First-principles data

Zn substituting for Al (10-fold site) in LaMn4Al8 [C2/m] (1 in 16) was studied in PET-OMat-S (machine-learned potential) (remark: not the ground state), where its energy of substitution equals 0.46 eV.

Within r2SCAN+SOC, a hexagonal GaScMg(10$\bar{1}$0) slab [P6$_3$/mmc, hexagonal] (film 8.2 angstroms in thickness) is found to have a density of electronic states g(E) within roughly 0.2 eV on either side of the Fermi level of 0.973 states/eV per atom.

A two-dimensional (2D) nanosheet of triclinic NbSe$_2$IBr [P$\bar{1}$, triclinic] (4 ML) was studied in r2SCAN+D3(BJ), where its cleavage energy equals 0.28 J/m^2.

VB [Pnma] was studied in GGA-PBEsol, where its Θ$_D$ (elastic) equals 1039 K.

A (001) thin film of SnRuLa (slab thickness of about 10 Å, indexed in the ordered cell, La atoms nearest the surface replaced with Y) was studied in HSEsol, where its density of electronic states g(E) within roughly 0.2 eV on either side of the Fermi level equals 0.341 states/eV per atom.

Within GGA-PBEsol, Zn substituting for Si in YRuPdSi2 [I-4m2] (1 in 10) is found to have an energy of substitution of 1.43 eV.

Within HSE, monoclinic VNaF$_4$ [P2$_1$/c, monoclinic] is found to have a theoretical ε(lowest unoccupied) − ε(highest occupied) of 3.196 eV and a largest local spin magnetic moment μ$_{spin}$ of 1.619 Bohr magnetons.

Within GGA-PBEsol, a (001) thin film of CaLiAs (around 8 angstroms thick, outermost calcium swapped out for barium) is found to have an avg. NN distance r$_{NN}$ of 2.682 Å and a nearest-neighbor distance between a substituted site and the rest of the film of 3.009 Å.

Within TASK, a zinc-blende BePo(110) slab (film 10.3 angstroms in thickness) is found to have a conduction band minimum below the vacuum level of 2.64 eV.

Within optPBE-vdW, the (0001) surface of NpI3 [P63/m] (6.8 Å film) (remark: not the ground state) is found to have a conduction band minimum below the vacuum level of 4.79 eV.

A neutral vacancy on the Se sublattice (next to 1 Cd and 3 Hg) in tetragonal Hg$_6$CdBeSe$_8$ [P$\bar{4}$2m, tetragonal] (pure-element reservoirs, 32-atom supercell) was studied in HSE (remark: doubtful: it includes the strain energy of another functional's geometry), where its defect formation energy equals 1.85 eV.

Within GGA-PBEsol, a Cr substitutional on Fe in tetragonal NiFeCaSi$_2$ [I$\bar{4}$m2, tetragonal] (site fraction 1/5) is found to have an energy of substitution of 0.78 eV.

trigonal ZrTaCSn [P$\bar{3}$m1, trigonal] was studied in GGA-PBEsol, where its ΔE$_f$ equals -0.67 eV per atom.

Within SCAN, a Hf substitutional on Ta in trigonal MoNbTaP$_3$ [P3m1, trigonal] (site fraction 1/4) is found to have a density of electronic states g(E) within roughly 0.4 eV on either side of the Fermi level of 0.329 states/eV per atom.

Within MACE-MPA-0 (machine-learned potential), monoclinic Y$_6$Sb$_5$Se [C2/m, monoclinic] is found to have a bulk modulus of 59 GPa.

Within GGA-PBEsol, a neutral vacancy on the Sn sublattice in hexagonal Sn$_3$AgPd$_5$ [P6$_3$/mcm, hexagonal] (pure-element reservoirs, 36-atom supercell) is found to have a defect formation energy of 1.75 eV.

Within r²SCAN, a neutral vacancy on the Ni sublattice in cubic ZnCuNiZr [F$\bar{4}$3m, cubic] (supercell size: 32 atoms) is found to have an average nearest-neighbor outward relaxation at the defect site of -0.009 Å and a maximum host-atom displacement Δr$_{max}$ of 0.063 Å.

Within r²SCAN, the (110) surface of Rh3NiGa2 [P4/mmm] (6.3 Å film) is found to have an avg. NN distance r$_{NN}$ of 2.514 Å, a film thickness (nucleus to nucleus) of 4.473 Å and a separation of the closest pair of atoms of 2.475 Å.

A neutral vacancy on the Sn sublattice (site 1 of 2) in tetragonal Sn$_2$ZrHfS$_8$ [I$\bar{4}$m2, tetragonal] (pure-element reservoirs, 24-atom supercell) was studied in r²SCAN, where its defect formation energy equals 3.82 eV.

In experiments on Lu2O3 (Ia-3), the band gap is 5.5 eV. A-type Lu$_2$O$_3$ was studied in PBEsol+D3(BJ), where its theoretical band gap E$_g$ equals 3.68 eV.

A neutral native S interstitial in tetragonal Ga$_2$SSe$_2$ [I4$_1$md, tetragonal] (supercell size: 50 atoms) was studied in HSE, where its theoretical largest energy gap near the Fermi level equals 2.905 eV and its theoretical ε(lowest unoccupied) − ε(highest occupied) equals 2.905 eV.

The (110) surface of Ca5Pd4Ag [P4/mmm] (7.4 Å film) was studied in r2SCAN+SOC (remark: doubtful: it includes the strain energy of another functional's geometry), where its surface energy per unit area equals 0.79 J/m^2.

Within HSE, rhombohedral AlTa$_2$C [R3m, rhombohedral] is found to have a density of electronic states g(E) within roughly 0.2 eV on either side of the Fermi level of 0.267 states/eV per atom and an average band velocity magnitude at E$_F$ of 6.958 10⁵ m/s.

Within DD-PBE0, CuBiMo2O8 [P1] is found to have a theoretical largest energy gap near the Fermi level of 1.700 eV and a theoretical ε(lowest unoccupied) − ε(highest occupied) of 1.700 eV.